DFT results

Compound; Symmetry; Theory; Result; measured
CaPdAuGa2; #129; r2SCAN; cell volume per atom 19 A^3/atom; -
Ag2Al; #129; r2SCAN; "lattice parameter a 2.857 angstrom; c lattice constant 12.33 angstrom; crystallographic density Dx 8.006 g/cm^3; nearest-neighbor distance averaged over all atoms 2.831 angstrom; shortest interatomic distance d_min 2.818 angstrom"; Ag2Al (Mg type (hP2), P63/mmc): density = 8.12 g/cm³